Np2Cr2C3 (C2/m) | r2SCAN meta-GGA | transmittance of daylight through a film 10 nm thick: 21 % | plasmonic quality −ε1/ε2 at 633 nm: 0.00 | reflectance at 633 nm: 56 % | contrast of the reflectance between polarisations at 633 nm: 5 points | mean ε2 of the transitions between bands from 800 to 2500 nm: 40.4 | mean absorption of a small sphere in water from 700 to 1350 nm: 3.6 μm² per μm³
La2BiO2 (Cmcm) | r2SCAN meta-GGA | transmittance of daylight through a film 10 nm thick: 91 % | plasmonic quality −ε1/ε2 at 633 nm: 0.00 | reflectance at 633 nm: 43 % | contrast of the reflectance between polarisations at 633 nm: 33 points | redness a* less yellowness b*: 33
In8SbAs7 (F-43m) | r2SCAN+rVV10 | transmittance of daylight through a film 10 nm thick: 33 % | plasmonic quality −ε1/ε2 at 532 nm: 0.00 | reflectance at 532 nm: 40 % | contrast of the reflectance between polarisations at 532 nm: 0 points
TiTe5 (Cmcm) | r2SCAN+rVV10 | transmittance of daylight through a film 10 nm thick: 33 % | plasmonic quality −ε1/ε2 at 633 nm: 0.00 | reflectance at 633 nm: 43 % | contrast of the reflectance between polarisations at 633 nm: 18 points
Sc5Si3N (P6_3/mcm) | r2SCAN meta-GGA | transmittance of daylight through a film 10 nm thick: 28 % | plasmonic quality −ε1/ε2 at 633 nm: 0.00 | reflectance at 633 nm: 50 % | contrast of the reflectance between polarisations at 633 nm: 4 points | mean ε2 of the transitions between bands from 800 to 2500 nm: 26.8 | mean absorption of a small sphere in water from 700 to 1350 nm: 5.3 μm² per μm³
1T-ZrTe2 (P-3m1) | r2SCAN+D4 | transmittance of daylight through a film 10 nm thick: 59 % | width of the hyperbolic range of photon energy: 0.00 eV | chroma C*: 21 | lightness L*: 66 | redness a*: 13 | yellowness b*: 17
TiW3N6 (P6_3/mcm) | r2SCAN meta-GGA | transmittance of daylight through a film 10 nm thick: 42 % | plasmonic quality −ε1/ε2 at 633 nm: 0.00 | reflectance at 633 nm: 33 % | contrast of the reflectance between polarisations at 633 nm: 16 points | mean ε2 of the transitions between bands from 800 to 2500 nm: 9.7 | mean absorption of a small sphere in water from 700 to 1350 nm: 4.8 μm² per μm³
Ca2Al3Zr14N19 (P3m1) | r2SCAN meta-GGA | transmittance of daylight through a film 10 nm thick: 43 % | plasmonic quality −ε1/ε2 at 800 nm: 0.00 | reflectance at 800 nm: 57 % | contrast of the reflectance between polarisations at 800 nm: 15 points
InAlO2 (R-3m) | r2SCAN meta-GGA | transmittance of daylight through a film 10 nm thick: 46 % | plasmonic quality −ε1/ε2 at 633 nm: 0.00 | reflectance at 633 nm: 30 % | contrast of the reflectance between polarisations at 633 nm: 20 points | mean ε2 of the transitions between bands from 800 to 2500 nm: 6.7 | mean absorption of a small sphere in water from 700 to 1350 nm: 3.3 μm² per μm³
Sr3Pd (Pnma) | r2SCAN meta-GGA | transmittance of daylight through a film 10 nm thick: 52 %
Sr2C3 (I-43d) | r2SCAN meta-GGA | transmittance of daylight through a film 10 nm thick: 93 % | plasmonic quality −ε1/ε2 at 633 nm: 2.19 | reflectance at 633 nm: 70 % | contrast of the reflectance between polarisations at 633 nm: 0 points
TiSe (P-6m2) | r2SCAN+D4 | transmittance of daylight through a film 10 nm thick: 25 % | width of the hyperbolic range of photon energy: 0.00 eV | chroma C*: 6 | lightness L*: 75 | redness a*: -3 | yellowness b*: 5
Ca4O3 (R-3m) | r2SCAN meta-GGA | transmittance of daylight through a film 10 nm thick: 87 % | plasmonic quality −ε1/ε2 at 633 nm: 0.00 | reflectance at 633 nm: 15 % | contrast of the reflectance between polarisations at 633 nm: 2 points
ZrTe3 (Cmcm) | r2SCAN+D4 | transmittance of daylight through a film 10 nm thick: 25 % | width of the hyperbolic range of photon energy: 0.70 eV | chroma C*: 6 | lightness L*: 76 | redness a*: -4 | yellowness b*: 4
antiperovskite Ba3SnO (Pm-3m) | r2SCAN+rVV10 | transmittance of daylight through a film 10 nm thick: 38 % | plasmonic quality −ε1/ε2 at 633 nm: 0.00 | reflectance at 633 nm: 40 % | contrast of the reflectance between polarisations at 633 nm: 0 points | mean ε2 of the transitions between bands from 800 to 2500 nm: 11.2 | mean absorption of a small sphere in water from 700 to 1350 nm: 5.5 μm² per μm³
TaAs2 (C2/m) | r2SCAN+rVV10 | transmittance of daylight through a film 10 nm thick: 22 % | plasmonic quality −ε1/ε2 at 633 nm: 0.00 | reflectance at 633 nm: 46 % | contrast of the reflectance between polarisations at 633 nm: 5 points